Calculated properties

HfTi2C2N (P-3m1, No. 164); DFT-PBEsol; lowest Γ-point phonon frequency excluding acoustic modes (imaginary reported as negative): 164.6 cm⁻¹; basal-plane ρe-ph at 300 K: 14.39 μΩ·cm; phonon-limited electrical resistivity ρc at 300 K: 15.70 μΩ·cm; λ: 0.361; electronic mean free path at T = 300 K: 9.369 nm
ordered Sn0.25Si0.75 (R3m, No. 160), on the lattice of GeSi3; DFT-PBEsol; ⟨dNN⟩: 2.319 Å; mean distance between the tin site and the 4 closest atoms: 2.450 Å
InAl2PAs2 (I-4m2, No. 119); PET-OMat-S+D3(BJ) (machine-learned potential) (remark: doubtful); mean phonon thermal conductivity κph at a temperature of 300 K: 15.98 W/(m K); phonon thermal conductivity κph in the plane normal to c at 300 K: 18.88 W/(m K); lattice contribution to the c-axis thermal conductivity at 300 K: 10.19 W/(m K); average κL at 300 K (isotopically pure): 16.00 W/(m K)
CdZn2SeTe2 (I-4m2, No. 119); DFT-PBEsol (remark: doubtful); ε(0): 12.1
Ba2NH (R-3m, No. 166), -0.5% biaxial strain in the (0001) plane; DFT-PBEsol; polycrystalline transverse sound velocity: 2.031 km s⁻¹; Debye temperature from elastic constants: 236.1 K
YPb3S4 (Pm-3m, No. 221); DFT (LDA); polycrystalline transverse sound velocity: 1.774 km s⁻¹; Debye temperature from elastic constants: 206.3 K
ZrGeSb (P4/nmm, No. 129); DFT-PBEsol; volume per atom: 20.6 Å³/atom
wurtzite ZnS (P63mc), -2% biaxial strain in the (11-20) plane; Stillinger-Weber (force field); strain energy Es: 5.576 meV/atom; average in-plane stress (σxx + σyy)/2 (tensile > 0): -2.435 GPa
Cs2PbCl6 (Fm-3m, No. 225), on the lattice of Cs2PtCl6; LAK; calculated band gap: 1.38 eV
CdCl2 (R-3m, No. 166), +0.8% uniaxial strain along [11-20]; PET-MAD-S 1.6+D3(BJ) (machine-learned potential); lowest Γ-point phonon frequency excluding acoustic modes (imaginary reported as negative): 131.7 cm⁻¹; mean phonon thermal conductivity κph at a temperature of 300 K: 2.531 W/(m K); phonon thermal conductivity κph in the plane normal to c at 300 K: 3.267 W/(m K); lattice contribution to the c-axis thermal conductivity at 300 K: 1.058 W/(m K); average κL at 300 K (isotopically pure): 2.551 W/(m K)
zincblende ZnSe (F-43m, No. 216); HSE06@PBE; calculated Eg (direct): 2.371 eV [measured: band gap = 2.7 eV (p-type)]
Ga3AlP4 (P-4m2), on the lattice of Ga3AlAs4; GLLB-SC; calculated Eg (direct): 2.167 eV
Ta6SnSb (Pm-3, No. 200); vdW-DF-cx (remark: doubtful: it includes the strain energy of another functional's geometry); formation energy from the elements: -0.05 eV per atom
InAlO3 (R3m, No. 160); GW (G₀W₀@PBE); calculated band gap: 4.02 eV
CdS (P63/mmc); revPBE+D3(BJ); E − EWZ: 44.37 meV/atom
beta-MgPd3 (Pm-3m); DFT-PBEsol; λ: 0.293; electronic mean free path at T = 300 K: 12.26 nm